DFT results

tungsten molybdenum nitride (WMoN2) [P3m1], +1.5% uniaxial deformation along [0001] / MACE-MPA-0 (machine-learned potential) / energy relative to the unstrained cell: 2.203 meV/atom / uniaxial stress, positive in tension: 3.959 GPa